monoclinic CSi5 (P2/m)
functional: revTPSS
electronic density of states near the Fermi level (within about 0.4 eV): 0.111 states/eV per atom

orthorhombic Ba2BiLi2Sb (Imma), -2% biaxial strain in the (001) plane
functional: HSE06
V/N: 31 Å³ per atom

tetragonal germanium disulphide (GeS2) (P4_2/nmc)
functional: HSE06+D3
calculated min. direct gap: 2.634 eV

AgInBi (R3m)
functional: r2SCAN
V/N: 25 Å³ per atom

rhombohedral GaIn6N7 (R3)
functional: r²SCAN0
calculated min. direct gap: 1.671 eV

cubic Cd5Sr (F-43m)
functional: PET-OMat-S (machine-learned potential)
lowest Γ-point phonon frequency excluding acoustic modes (imaginary reported as negative): 36.02 cm⁻¹

tetragonal Hg2SbZr (I-4m2), -2.4% biaxial strain in the (001) plane, other dimensions held
functional: WC+SOC
electronic density of states near the Fermi level (within about 0.2 eV): 0.479 states/eV per atom
⟨vF⟩: 4.520 10⁵ m/s

tetragonal ordered CaIn0.5Ga0.5N (P4mm)
functional: SevenNet-0 (machine-learned potential)
lowest Γ-point phonon frequency excluding acoustic modes (imaginary reported as negative): 74.34 cm⁻¹

hexagonal AsC2Ti3 (P6_3/mmc), -3% biaxial strain in the (10-10) plane
functional: r²SCAN+D3(BJ)
electronic density of states near the Fermi level (within about 0.4 eV): 0.351 states/eV per atom
strain energy Es: 24.45 meV atom⁻¹
⟨σ∥⟩ (tension positive): -12.19 GPa

tetragonal Ag2BiGaS4 (I-42m)
functional: PBEsol
remark: doubtful
ε(0): 15

monoclinic Fe2Ta3Zr2 (C2/m), +1.2% biaxial strain in the (001) plane
functional: SCAN+rVV10
electronic density of states near the Fermi level (within about 0.2 eV): 0.902 states/eV per atom

UIr2 (Fd-3m)
functional: PBEsol
magnetization M: 0.4 Bohr magnetons per atom